{"formula": "thermal ALD of Mo3Si on Si-terminated Mo3Si(110) from MoH2Cp2, then Si2H6", "case": "doses: 10 Pa for 2 s then 100 Pa for 10 s, with 5 s purges", "xc": "a mean-field microkinetic model on RPBE//rev-vdW-DF2 (worse than guessing on published processes)", "remark": "this model missed its lab check; growth from the precursor alone may be false; the model has no sink for the precursor's carbon, so any that stays limits growth; no growth of Mo3Si, with solid SiC favoured; that may be false, as this functional puts deposition too far uphill", "net Mo GPC at 300 °C [atoms/nm²]": 0.00, "net Si GPC at 300 °C [atoms/nm²]": 0.00, "net Mo GPC at 400 °C [atoms/nm²]": 0.00, "net Si GPC at 400 °C [atoms/nm²]": 0.00}
{"formula": "thermal ALD of Mo on Mo(110) from Mo(CO)6, then N2H4", "case": "doses: 10 Pa for 2 s then 100 Pa for 10 s, with 5 s purges", "xc": "a mean-field microkinetic model on r²SCAN+rVV10//rev-vdW-DF2 (worse than guessing on published processes)", "remark": "this model missed its lab check; the model has no sink for the precursor's carbon, so any that stays limits growth; saturation is unsure, as dense layers rebuild the surface; unlimited, CVD-like growth from an endless supply of gas, with solid MoN favoured", "net Mo GPC at 300 °C [atoms/nm²]": 360}
{"formula": "thermal ALD cycle Mo(CO)₆ → purge → SiHCl₃ → purge → H₂ → purge for MoSi₂ on Si-terminated MoSi₂(112) of the tetragonal phase", "case": "doses: 10 Pa for 2 s then 100 Pa for 10 s then 100 Pa for 10 s, with 5 s purges", "xc": "a mean-field microkinetic model on rev-vdW-DF2 (worse than guessing on published processes)", "remark": "this model missed its lab check; the model has no sink for the precursor's carbon, so any that stays limits growth; no growth of MoSi2; that may be false, as this functional puts deposition too far uphill; not yet steady", "net Mo GPC at 300 °C [atoms/nm²]": 0.00, "net Si GPC at 300 °C [atoms/nm²]": 0.0084}